Calculated properties

| Crystal | Space group | Case | Method | Remark | Result |
|---|---|---|---|---|---|
| polar orthorhombic (Pca21) ZrO2 with Gd on 3.12% of the cation sites, Ga on 3.12% of the cation sites and compensating vacancies on 1.56% of the O sites | - | stress-free, one quasi-random Zr30GdGaO63 cell | r2SCAN+rVV10 | - | ε$_{r}$^S (static, mean) 26.7; static relative permittivity ε$_{r}$ along the long axis a at constant strain 21.7; low-frequency dielectric constant along [010], clamped cell 27.2; static k value along the polar c axis at fixed strain 31.3 |
| gas-phase EI fragmentation ZrClBr$_{3}$ + e⁻ → [ZrBr$_{3}$]⁺ + Cl + 2e⁻ | - | - | PBE0-D3(BJ)//ωB97X-D3(BJ) | not checked against measurements | thermodynamic threshold (T = 0 K) 12.47 eV |
| gas-phase reaction Y(triaz)3 → Y(triaz)2 + triaz | - | triaz: 1,3-diisopropyltriazenido | PBE0-D3(BJ) | - | d(Y-N) to the leaving ligand in the reactant 2.353 Å; Wiberg-Mayer bond order to the leaving group (total) 0.89; QTAIM charge of the leaving ligand in the reactant -0.75 e; electronic dissociation energy to unrelaxed fragments 511 kJ/mol |
| polar orthorhombic HfO$_{2}$ (space group Pca2₁) | - | (101) film at -2% biaxial strain | r2SCAN+rVV10 | - | density 10.803 g/cc; effective polar vibrational mode frequency 325 cm-1 |
| near-interfacial V_O defect with one H atom added, a-HfO$_{2}$ on a-In$_{3}$GaZn$_{2}$O$_{8}$ | - | 5.1 Å into the amorphous HfO2 from interface 1 | hybrid DFT (HSE06) | one site in one model; one charge is only metastable; the passivant doesn't stay bonded at the defect; this method missed its lab check | (+3/+1) charge transition level above the a-In$_{3}$GaZn$_{2}$O$_{8}$ VBM 2.48 eV |
| bare (111) face of platinum | - | tricarbonyl(trimethylenemethane)ruthenium adsorbed on a full inhibitor layer of bis(dimethylamino)dimethylsilane (bound by SiMe2(NMe2)2 → SiC6H17N2* + ½ H2; 1.2 per nm²), 1.67 nm² cell | transition-state theory on rev-vdW-DF2//r2SCAN+rVV10 | not checked against measurements; with estimated vibrations | Arrhenius parameter E$_{a}$ of molecular desorption at 250 °C 1.62 eV; decadic logarithm of the molecular desorption rate constant in s⁻¹ at 150 °C -0.4; decadic logarithm of the molecular desorption rate constant in s⁻¹ at 250 °C 3.3; decadic logarithm of the molecular desorption rate constant in s⁻¹ at 350 °C 5.8 |
| a free-standing (011) film of 8 cation layers cut from monoclinic (P21/c) Hf0.5Zr0.5O2 | - | Hf and Zr in alternate planes, with 1 × (O replaced by 2 F) on each face per 38 Å² cell | r2SCAN+rVV10 | not checked against measurements; rough | triplet energy relative to the singlet 4.7 eV |
| Ir growth on Ir(111) by thermal ALD with sequential exposures to IrF$_{6}$ and AlH$_{3}$(N(CH$_{3}$)$_{3}$) | - | doses: 10 Pa for 2 s then 100 Pa for 10 s, with 5 s purges | a mean-field microkinetic model on rev-vdW-DF2 (worse than guessing on published processes) | this model missed its lab check; the cycles deposit an excess of the co-reactant's metal, with solid C favoured; the co-reactant alone keeps depositing its own metal; the outcome rests on a by-product's vapour pressure, which is very unsure | net growth per cycle of iridium at a deposition temperature of 400 °C 0.13 atoms/nm² |
| the gas-phase ion-pair formation e⁻ + Mo(iPr)Cl5 → Mo(iPr)Cl4⁺ (rearranged) + Cl⁻ + e⁻ | - | - | PBE0-D3(BJ)//ωB97X-D3(BJ) | not checked against measurements | thermodynamic threshold (T = 0 K) 5.45 eV |
| an isolated pair of neutral Li and Rh atoms | - | lowest electronic state found, the interaction energy over the bare nuclei's repulsion | scalar-relativistic r2SCAN | not checked against measurements | screening function χ at an internuclear separation of 0.1 Å 0.470; screening function χ at an internuclear separation of 0.125 Å 0.405; screening function χ at an internuclear separation of 0.15 Å 0.351; screening function χ at an internuclear separation of 0.2 Å 0.275; screening function χ at an internuclear separation of 0.25 Å 0.223; screening function χ at an internuclear separation of 0.3 Å 0.181 |
| ZnInGaO4 | R3m | Mg on Ga's site, ordered model, charge -1 | DFT (PBEsol) | - | on-site force constant of Mg along the softest direction 11.4 eV/Å²; on-site force constant of Mg along the intermediate principal axis 13.1 eV/Å²; on-site force constant of Mg along the stiffest direction 13.1 eV/Å² |
| amorphous In-Ga-Zn oxide (In:Ga:Zn = 4:2:3) | - | O atom (neighbours Ga at 1.88 Å (which has 5 O), Zn at 1.93 Å (4 O), In at 2.11 Å (6 O)), defect-free, quenched sample 3, 1 eV broadening, energy scale calibrated to ZnO's measured peak | LAK with a full core hole on r2SCAN geometries | not checked against measurements; a learned potential made the glass | O K-edge XANES peak height (absolute cross section, peak 1 of 4) 0.84 Mb; X-ray absorption cross-section σ at the 2nd of 4 O K-edge peaks 0.61 Mb; O K-edge absorption cross section at the 3rd of 4 peaks 0.70 Mb; maximum cross-section of the 4th of 4 peaks in the O K-edge absorption spectrum 0.56 Mb |
| H atom elimination upon electron attachment to isolated CH$_{2}$ClCH$_{2}$Cl yielding CH$_{2}$ClCHCl⁻ as fragments held weakly together | - | parent molecule: 1,2-dichloroethane | ωB97M-V//ωB97X-D3(BJ) | not checked against measurements | thermodynamic threshold (T = 0 K) 1.00 eV |
| InCp adsorbed on hydroxylated β-Ga2O3(010), with 5.8 terminal OH and 5.8 bridging OH per nm² | - | coverage 0.73 per nm², intact | rev-vdW-DF2//r2SCAN+rVV10 | not checked against measurements | adsorption energy E$_{ads}$ (negative = exothermic) -0.64 eV |
| adsorbed ruthenium cluster of 2 atoms on clean RuO$_{2}$(110) | - | lowest form found, unreacted with the surface | DFT (PBEsol) | the same calculation in r2SCAN+rVV10 missed its lab check; rests on an intact structure that is metastable against reacting with the surface; the slab's magnetism may be an artefact | energy released per atom when isolated adatoms aggregate into the cluster (positive if exothermic) 0.71 eV; detachment energy of one atom to an isolated adatom 1.42 eV; per-atom energy with the bulk metal as zero 2.36 eV; E$_{b}$ = (E$_{slab}$ + n E$_{atom}$ − E$_{cluster}$/slab)/n 5.41 eV |
| gaseous Si(NH2)4 | - | name: tetraaminosilane | ωB97M-V without VV10//ωB97X-D3(BJ) | - | dipole moment 0.00 D |